Simulation summary

| Formula | Case | Functional | Remark | Fracture-surface segregation energy of a substitutional solute relative to bulk TiSi2, solute on the TiSi2 side (negative if bound) [eV] |
|---|---|---|---|---|
| Sb substituting for Si at the coincidence interface of C54 TiSi2(001) with Si-terminated 3C-SiC(111) | one solute atom per 0.59 nm², matched at 3:7 surface cells, rotated by 10.7°, SiC strained by 1.6% and 1%, with a the shortest axis and c the longest | DFT-r2SCAN | not checked against measurements; an idealized interface, with no sites tried inside the SiC | -1.61 |